Calculated properties

compound	space group	system	theory	remark	result	experiment
Mg2SSe	R-3m	-	DFT-r2SCAN	doubtful: two programs disagree under PBEsol	lattice contribution to the thermal conductivity normal to the c axis at 300 K 5.529 W/mK	-
Cd2HgZn2Se5	R3m	-	DFT-r2SCAN	doubtful	lattice contribution to the thermal conductivity normal to the c axis at 300 K 2.029 W/mK; lattice thermal conductivity parallel to c (300 K) 0.771 W/mK; average κL at 300 K (isotopically pure) 1.635 W/mK	-
SnGeSi4	No. 119	sheared by +3.6% between the [110] and [001] axes	DFT-PBEsol	doubtful: the differences between the cells may be largely numerical noise or rounding	lattice contribution to the thermal conductivity normal to the c axis at 300 K 36.22 W/mK	-
Cu2TlAlS4	No. 121	-	DFT-r2SCAN	doubtful: two programs disagree under PBEsol	lattice contribution to the thermal conductivity normal to the c axis at 300 K 6.066 W/mK	-
Ge3Sn4	No. 160	-	DFT-PBEsol	doubtful; metallic, and in good metals electrons carry most of the heat; the lattice part leaves out scattering by electrons, so may be too high	lattice contribution to the thermal conductivity normal to the c axis at 300 K 8.688 W/mK; average κL at 300 K (isotopically pure) 8.031 W/mK	-
rhombohedral lanthanum aluminate	-	biaxial ε∥ = +1.6%, (10-10) plane	DFT-PBEsol	doubtful: a label or description may not fit the structure that was computed	lattice contribution to the thermal conductivity normal to the c axis at 300 K 8.094 W/mK; lattice thermal conductivity parallel to c (300 K) 7.884 W/mK	unstrained LaAlO3 (R-3c): thermal conductivity 0.32 W/(cm K) (single crystal, substrate at superconducting YBCO bolometer operating temperature)
Hg2Cd4SeTe5	No. 156	-	DFT-r2SCAN	doubtful	lattice contribution to the thermal conductivity normal to the c axis at 300 K 1.430 W/mK	-
Ba2SrB2O6	No. 166	-	DFT-PBEsol	doubtful	lattice contribution to the thermal conductivity normal to the c axis at 300 K 1.581 W/mK	-